DFT results

At the r2SCAN+rVV10 level, NaCuMoN2 (#115) shows a density of states within about 0.4 eV of the Fermi level of 0.496 states/eV per atom.
At the LDA level, ScIrAs (#157) shows a density of states within about 0.4 eV of the Fermi level of 0.502 states/eV per atom.
According to PBE+D3(BJ), TiNbSe2Te2 (Pm) has a density of states within about 0.4 eV of the Fermi level of 0.554 states/eV per atom.
According to PBE, Cd substituting for Al in SrAl2Si2 (#164) (1 of 12 replaced) has a density of states within about 0.4 eV of the Fermi level of 0.177 states/eV per atom.
According to r2SCAN+rVV10, neutral O in an interstitial position in ordered Ti0.5Zr0.5N (#123) (32-site supercell) has a density of states within about 0.4 eV of the Fermi level of 0.393 states/eV per atom.
According to PBEsol, Sc substituting for vanadium in rocksalt VC (#225) (1 of 16 replaced) has a density of states within about 0.4 eV of the Fermi level of 0.534 states/eV per atom.
At the LDA level, HfScB4 (#71) shows a density of states within about 0.4 eV of the Fermi level of 0.195 states/eV per atom.
According to PBEsol, B substituting for C in NbMoCSi (#156) (x_B = 25%) (remark: doubtful: the average over energy may be far from the value at the Fermi level itself, and can even change the other way) has a density of states within about 0.4 eV of the Fermi level of 0.610 states/eV per atom.
At the PBE level, a neutral Au-on-Li antisite defect (next to 4 Ge and 4 Li) in Li2AuGe (#216) (32-site supercell) shows a density of states within about 0.4 eV of the Fermi level of 0.243 states/eV per atom.
According to LDA, neutral O in an interstitial position in 1T-TiSe2 (27-site supercell) has a density of states within about 0.4 eV of the Fermi level of 0.281 states/eV per atom.
At the PBE level, R8 Ge (R-3) (under +2.4% of biaxial strain in the (0001) plane) shows a density of states within about 0.4 eV of the Fermi level of 0.201 states/eV per atom.
At the LDA level, Mn3SeTe2 (P-3m1) shows a density of states within about 0.4 eV of the Fermi level of 0.799 states/eV per atom, a spin polarisation near the Fermi level of -42.71 % and a largest spin moment on one atom of 3.973 μB.
According to PBE, HfNbC2 (#166) has a density of states within about 0.4 eV of the Fermi level of 0.308 states/eV per atom.
According to PBEsol, S at a substitutional site in Se (#221) (1 of 64 replaced) has a density of states within about 0.4 eV of the Fermi level of 0.495 states/eV per atom.
At the PBE level, Ti substituting for vanadium in calcite-type VBO3 (1 of 8 replaced) shows a density of states within about 0.4 eV of the Fermi level of 0.413 states/eV per atom, a spin polarisation near the Fermi level of 99.20 %, a net spin moment of the cell of 15 μB and a largest spin moment on one atom of 1.977 μB.
At the optB88-vdW level, a neutral Se monovacancy (next to 2 Mo and 1 Ta) in TaWMo2Se8 (#25) (24-site supercell) shows a density of states within about 0.4 eV of the Fermi level of 0.222 states/eV per atom.